At the DFT-r2SCAN level, neutral Ag_Sc in AgAuPdSc (I-4m2) (32-atom host supercell) shows an average nearest-neighbor outward relaxation at the defect site of 0.005 Å and a maximum displacement of a host atom from its unrelaxed position of 0.055 Å.